Computed values

formula	case	theory	ΔZPE_ads (before reaction) [eV]	zero-point term in the energy of reaction, referenced to the separated reactants [eV]
GaN(10-10) with all outermost Ga and N atoms singly capped by F and H respectively	etch step *GaF + HF(g) → *GaF-F + H (on 1 N) (HF splitting its H-F bond), 0.99 nm² cell	r²SCAN+rVV10	0.08	0.11